Computed values

A surface W atom (bonded to H and 10 W, and to C and Ga of the adsorbate; level with the adsorbate-free surface's top heavy atom) beside reacted GaEt3 (split into C4H10Ga (on W) and C2H5 (on W)) on uncovered (110) face of tungsten (0.88 nm⁻² coverage) was studied in r2SCAN ΔSCF on r2SCAN+rVV10 geometries (remark: its lab check passed, but had no case like this; other products may be lower), where its W 4f7/2 binding energy (referenced to the Fermi level, calibrated to one measured line) equals 31.28 eV, its XPS chemical shift of W 4f7/2 from the substrate component equals -0.11 eV, its W 4f7/2 initial-state shift vs. the substrate line equals 0.02 eV and its final-state contribution to the W 4f7/2 core-level shift relative to the substrate peak equals -0.13 eV.